compound & symmetry & system & theory & remark & surface energy per unit area [J/m^2] \\
\hline
Ni$_2$Se (010) & Cmcm & - & r²SCAN & - & 0.1 \\
Mg$_{13}$In$_3$ (010) & Amm2 & - & r²SCAN & - & 0.6 \\
V$_2$AlN (10$\bar{1}$1) & P6$_3$/mmc & - & r²SCAN & - & 2.1 \\
Sr$_{16}$ZrGe$_{15}$O$_{48}$ (111) & Fm$\bar{3}$m & - & r²SCAN & - & 1.7 \\
Ba2ZrSnO6 & Fm-3m & (211) surface & r²SCAN & - & 1.5 \\
Hf$_2$CdC (0001) & P6$_3$/mmc & - & r²SCAN & - & 1.6 \\
TmTi2Pd9 & P4/mmm & (113) surface & r²SCAN & - & 1.8 \\
Ga$_4$GeSb$_2$Te (211) & I$\bar{4}$ & - & r²SCAN & - & 0.7 \\
Hf$_3$Ru$_4$In (01$\bar{1}$5) & R$\bar{3}$m & - & r²SCAN & - & 2.5 \\
AgCdGaTe3 & C2221 & (100) surface & r²SCAN & - & 0.3 \\
HoFeI & R-3m & (0001) surface & r2SCAN+rVV10 & - & 0.1 \\
LiCd2GaTe4 & I-4 & (105) surface & r2SCAN+rVV10 & perhaps lowered by a distortion & 0.5 \\
Si$_2$BAs (114) & I$\bar{4}$2d & - & r2SCAN+rVV10 & may be polar & 1.7 \\
Ti$_2$SnO$_6$ (310) & Pnnm & - & r²SCAN & - & 1.1 \\
β-Nb2N & P-31m & (10-11) surface & r²SCAN & - & 2.8 \\
layered double perovskite La$_2$CuSnO$_6$ (001) & - & - & r²SCAN & - & 1.5 \\